First-principles data

orthorhombic Ni5AuPd2 in Cmmm by r2SCAN meta-GGA → mean interatomic distance between gold and its 12 nearest neighbouring atoms 2.652 angstrom